monoclinic Cu7O8 (copper oxide) [P2/m, No. 10] by DFT (r2SCAN) => mean atomic volume 11.8 Å^3/atom
cubic ScPd2Sb (scandium palladium antimonide) [Fm-3m, No. 225], (1 1 0) surface by r2SCAN+rVV10 => vacuum work function 4.15 eV